DFT results

* Ba2SrCaTe4 (P2/m): r²SCANh computed band gap 2.41 eV
* Ba2ZrSnO6 (Fm-3m), Bi substituting for Sn, 1 in 4: DFT (r2SCAN) a 8.398 Å, avg. dopant–NN distance (6 neighbors) 2.170 Å, per-atom volume change ΔV/V_0 2.407 %
* Ag4Hg2Ge2PS7 (Imm2), close pair: OFR2 (remark: doubtful: it includes the strain energy of another functional's geometry) pair interaction energy (negative = attractive) 0.129 eV
* In2Al4P5As (P3m1), neutral As-on-P antisite defect (site 4 of 5), pure-element reservoirs, 48-atom supercell: MACE-MPA-0 (machine-learned potential) formation enthalpy 0.13 eV
* Cs2Cd2OSe2 (P-1): DFT (PBEsol) atomic volume 28.7 Å^3/atom
* (010)-oriented Y6GaTe5 surface (C2/m), 12.8 Å slab: r²SCAN+D3(BJ)-ATM γ_surf 0.82 J/m2
* RuCoAl2 (Pmm2), neutral Al vacancy defect (next to 6 Al, 2 Co and 6 Ru), pure-element reservoirs, 24-atom supercell: r²SCAN+SOC formation enthalpy 4.54 eV
* Mn5FeGe3 (P6_3/mcm): PBEsol+DMFT maximum PM-phase persistent d-shell moment 3.095 μB, largest equal-time local magnetic moment of any d shell 3.362 μB
* Mg2Zn5S6Se (R3m), In at the Zn position (site 5 of 5), 1 out of 15: DFT (PBEsol) (remark: doubtful: the moment doesn't fit the electron count, so bands are partly filled on this k-mesh) net spin magnetisation per cell 0.875 μB, highest spin moment of any atom 0.206 μB
* GaS2 (P-1), sheet, 2 layers: HISS computed band gap 2.69 eV
* (11-20)-oriented Pb3SnO6 surface (R-3), 8.9 Å slab: DFT (PBEsol) ionization energy 5.43 eV
* CuAg2TaSSe3 (Cm): hybrid DFT (HSE06) computed band gap 2.51 eV
* Ta2NbV2N5 (P3m1), Mo at the vanadium position (site 1 of 2), 1 out of 8: hybrid DFT (HSE06) (remark: doubtful: it includes the strain energy of another functional's geometry) substitutional energy 1.55 eV
* SrMg6Al2 (P4/mmm): MACE-MPA-0 (machine-learned potential) shear modulus (VRH average) 18.59 GPa, Hill Young's modulus E_H 47.82 GPa, C11 54.08 GPa, C12 24.42 GPa, C13 32.08 GPa, C33 50.12 GPa
* Ca4Al3GaAs4O4 (Cm): DFT (r2SCAN) m_h* (harmonic average over directions) 0.305 m₀, formation energy referenced to the P63mc phases of CaAlAsO and CaGaAsO 0.838 meV per atom
* MgPd3Cu2, thin (10-10)-oriented layer, film thickness ~7 Å, {211}-oriented with respect to the parent cubic axes, Ni in place of the outermost Cu: DFT (PBEsol) mean nearest-neighbour (NN) spacing 2.519 Å, thickness between the outermost atoms 5.680 Å, distance from a substituted site to the nearest host atom in the film 2.484 Å